DFT results

trigonal C5 Ge1 Si4 Sn2 in P3m1 by MACE-MPA-0 (machine-learned potential) => second-order elastic constant C44 66.21 GPa, νH 0.280, Vickers hardness (empirical model) 10.93 GPa
MnP-type NiSi in Pnma, (100) surface, 5.1 Å film by WC (remark: doubtful: it includes the strain energy of another functional's geometry) => specific surface energy 2.56 J m-2
sphalerite-type CdSe (110) surface, 10.9 Å film by r²SCAN => ionisation energy 5.95 eV; vs experiment: CdSe (phase not stated): ionisation energy 6.62 eV (single crystal, (110) face, 1x1 surface)
trigonal La1 Lu1 O6 Y2 in P3m1 by RPBE (remark: doubtful: it includes the strain energy of another functional's geometry) => formation energy -3.33 eV/atom
trigonal Cd2 Hg1 S1 Se2 in P3m1 by PBEsol => computed band gap 0.00 eV
orthorhombic Pt1 Si2 Ta1 in Pmn21 by PBEsol => formation energy -0.46 eV/atom
rhombohedral Al1 C1 Sc1 Te1 (11-20) surface in R3m, 15.2 Å film by PBE (remark: doubtful: it includes the strain energy of another functional's geometry) => specific surface energy 0.49 J m-2
Pd in Fm-3m by PW91 => free-carrier plasma energy averaged over all directions 6.949 eV, direction-averaged ρλ 4.434 10⁻¹⁶ Ω m²; vs experiment: plasma energy 6.5 eV (crystalline, Drude range up to 0.16 eV, damping 0.16 eV, optical)
Ge2SiC in P3m1, (11-20) surface, 7.2 Å film by PBE => ionisation energy 4.71 eV
tetragonal Al1 Ga2 In1 P4 in I-42m by PBEsol => lattice constant a 5.551 Å, length of lattice vector c 11.11 Å
rhombohedral Co3 Ni1 Si4 in R3, neutral silicon vacancy defect (next to 6 Co, 1 Ni and 6 Si), 32-atom cell by PBEsol (remark: doubtful: the average over energy may be far from the value at the Fermi level itself, and can even change the other way) => density of states N(E) averaged over approximately EF ± 0.4 eV 0.356 states/eV per atom
trigonal Al2 As1 Ga1 Sb2 in P3m1, selenium replacing antimony (next to 1 Al and 3 Ga), 1 in 8 by PBE => lattice constant a 4.292 Å, length of lattice vector c 10.43 Å, doped-site bond distance d_avg, averaged over the 4 nearest neighbours 2.630 Å, volume change per atom -0.423 %
FeB-type TiSi in Pnma, neutral B interstitial, 32-atom cell by r²SCAN => density of states N(E) averaged over approximately EF ± 0.4 eV 0.389 states/eV per atom
tetragonal Ag2 Sc1 in I4/mmm by PBE => lattice constant a 3.566 Å, length of lattice vector c 8.977 Å, theoretical density 7.585 g/cm³, average nearest-neighbor distance 2.930 Å, closest atom–atom distance 2.930 Å; vs experiment: a = 3.519, c = 8.992 Å (MoSi2 type)
trigonal Pd2 Si1 in P31m, neutral hydrogen in an interstitial position, 27-atom cell, Si-rich by r²SCAN (remark: doubtful: it includes the strain energy of another functional's geometry) => E_form 0.88 eV
tetragonal As1 Be1 Li1 (100) surface in P4/nmm, 5.6 Å film by SCAN (remark: doubtful: it includes the strain energy of another functional's geometry) => specific surface energy 0.74 J m-2
orthorhombic O9 Pb3 Ti2 Zr1 in Pmm2, neutral oxygen vacancy defect (site 5 of 6), 30-atom cell, from the pure elements by r²SCAN => E_form 5.67 eV
orthorhombic Ta1 W1 (010) surface in Cmmm, 13.9 Å film by PBE => specific surface energy 2.72 J m-2
trigonal Cd1 S6 Zn5 in P3m1, bromine replacing sulfur (site 1 of 6), 1 in 18 by PBEsol => lattice constant a 3.862 Å, length of lattice vector c 19.20 Å, doped-site bond distance d_avg, averaged over the 4 nearest neighbours 2.692 Å, volume change per atom 2.802 %
orthorhombic Ge1 Hg2 O4 in Fddd, 2D sheet, 1 layer by PBE+D3(BJ) => E_vac − E_CBM 4.39 eV
orthorhombic Cd1 Mg1 Se5 Zn3 (100) surface in Imm2, 4.1 Å film by r²SCAN => E_vac − E_CBM 3.36 eV
orthorhombic Ba2 Cu1 O3 (001) surface in Immm, 12.9 Å film by r²SCAN => work function 1.43 eV
orthorhombic Fe2 Ni3 Zn1 in Pmmm by PBEsol => density of states N(E) averaged over approximately EF ± 0.4 eV 0.761 states/eV per atom, spin polarisation in the vicinity of the Fermi level -30.41 %, max. atomic spin moment ms 2.464 μ_B
S1 Se1 W1, nitrogen replacing sulfur in a sheet, 1 in 12 by HSE06 => E_vac − E_CBM 5.02 eV